First-principles data

At the DFT-r2SCAN level, BiTi4Sb [I4mm] shows a real part ε_1 of the complex permittivity for 633 nm light of 1.7 and an imaginary part of the dielectric constant at a wavelength of 633 nm of 16.

At the DFT-r2SCAN level, IrNiVTa [Pmmm] shows a real part ε_1 of the complex permittivity for 633 nm light of 1.3 and an imaginary part of the dielectric constant at a wavelength of 633 nm of 31.

At the DFT-r2SCAN level, ZnRu2Mo [Fm-3m] shows a real part ε_1 of the complex permittivity for 633 nm light of 30 and an imaginary part of the dielectric constant at a wavelength of 633 nm of 50.

At the DFT-r2SCAN level, Ga3Au4Ba2Si [P-4m2] shows a real part ε_1 of the complex permittivity for 633 nm light of -7.1 and an imaginary part of the dielectric constant at a wavelength of 633 nm of 22.

According to DFT-r2SCAN, CoMg2Sc [P4mm] has a real part ε_1 of the complex permittivity for 633 nm light of -0.79 and an imaginary part of the dielectric constant at a wavelength of 633 nm of 16.

At the DFT-r2SCAN level, Au3AgCu4 [I4/mmm] shows a real part ε_1 of the complex permittivity for 633 nm light of -10 and an imaginary part of the dielectric constant at a wavelength of 633 nm of 6.5.

At the DFT-r2SCAN level, BiRu2La5 [I4/mcm] shows a real part ε_1 of the complex permittivity for 633 nm light of 4.1 and an imaginary part of the dielectric constant at a wavelength of 633 nm of 19.

According to DFT-r2SCAN, Zn3Pd12Mo [P4/mmm] has a real part ε_1 of the complex permittivity for 633 nm light of -11 and an imaginary part of the dielectric constant at a wavelength of 633 nm of 21.

According to DFT-r2SCAN, Al2Zn2Pr [I4/mmm] has a real part ε_1 of the complex permittivity for 633 nm light of 0.46 and an imaginary part of the dielectric constant at a wavelength of 633 nm of 24.

At the DFT-r2SCAN level, PtPd6Mg5 [Immm] shows a real part ε_1 of the complex permittivity for 633 nm light of -9.0 and an imaginary part of the dielectric constant at a wavelength of 633 nm of 17.

At the DFT-r2SCAN level, SnPdCu2Se4 [I-42m] shows a real part ε_1 of the complex permittivity for 633 nm light of 0.67 and an imaginary part of the dielectric constant at a wavelength of 633 nm of 5.2.

According to DFT-r2SCAN, Pd8In2Se [P4/mmm] has a real part ε_1 of the complex permittivity for 633 nm light of -11 and an imaginary part of the dielectric constant at a wavelength of 633 nm of 23.

According to DFT-r2SCAN, GaIr2Fe4Si [P-4m2] has a real part ε_1 of the complex permittivity for 633 nm light of -1.0 and an imaginary part of the dielectric constant at a wavelength of 633 nm of 32.

At the DFT-r2SCAN level, PtIrZr6 [I4/mmm] shows a real part ε_1 of the complex permittivity for 633 nm light of -12 and an imaginary part of the dielectric constant at a wavelength of 633 nm of 26.

At the DFT-r2SCAN level, Sn3GaCa4 [Pmm2] shows a real part ε_1 of the complex permittivity for 633 nm light of 9.6 and an imaginary part of the dielectric constant at a wavelength of 633 nm of 14.

According to DFT-r2SCAN, ZnY2Se [R-3m] has a real part ε_1 of the complex permittivity for 633 nm light of -0.79 and an imaginary part of the dielectric constant at a wavelength of 633 nm of 12.

At the DFT-r2SCAN level, V3B4 [Immm] shows a real part ε_1 of the complex permittivity for 633 nm light of 3.2 and an imaginary part of the dielectric constant at a wavelength of 633 nm of 24.

At the DFT-r2SCAN level, Ta2CrCo3 [R-3m] shows a real part ε_1 of the complex permittivity for 633 nm light of 0.48 and an imaginary part of the dielectric constant at a wavelength of 633 nm of 32.

According to DFT-r2SCAN, Pd8B2As [C2/m] has a real part ε_1 of the complex permittivity for 633 nm light of -0.66 and an imaginary part of the dielectric constant at a wavelength of 633 nm of 16.

According to DFT-r2SCAN, Al2CrV5 [I4/mmm] has a real part ε_1 of the complex permittivity for 633 nm light of 3.2 and an imaginary part of the dielectric constant at a wavelength of 633 nm of 40.

At the DFT-r2SCAN level, Sr2Pt3AuSi4 [P-4m2] shows a real part ε_1 of the complex permittivity for 633 nm light of -8.8 and an imaginary part of the dielectric constant at a wavelength of 633 nm of 12.

According to DFT-r2SCAN, ScNb6Sn6 [P6/mmm] has a real part ε_1 of the complex permittivity for 633 nm light of 1.4 and an imaginary part of the dielectric constant at a wavelength of 633 nm of 19.

At the DFT-r2SCAN level, Ca2Mg3Au2Ga [Cm] shows a real part ε_1 of the complex permittivity for 633 nm light of -7.0 and an imaginary part of the dielectric constant at a wavelength of 633 nm of 15.

According to DFT-r2SCAN, In5CoY [P4/mmm] has a real part ε_1 of the complex permittivity for 633 nm light of 7.5 and an imaginary part of the dielectric constant at a wavelength of 633 nm of 38.